First-principles data

Compound, Case, Theory, Remark, E_FS relative to isolated neutral passivated site + H2O(g) [eV]
"undercoordinated Si atom (two bonds to O, one to Si, one dangling) near the boundary between SiO2 and the (110) surface of Si0.75Ge0.25 strained to a Si substrate", "1.4 Å into the amorphous SiO2 from interface 1, total charge 0, reaction: Si-F + H2O → Si-OH + HF", r2SCAN+rVV10, one path at one site in one model; an end point may not be fully relaxed; not checked against measurements, -0.06
a Ge dangling bond (backed by three Ge) near the interface of GeO2 on Ge(001), "0.9 Å into the Ge from interface 1, total charge 0, reaction: Ge-Cl + H2O → Ge-OH + HCl", RPBE, one path at one site in one model; the products have a lower arrangement; not checked against measurements, 1.15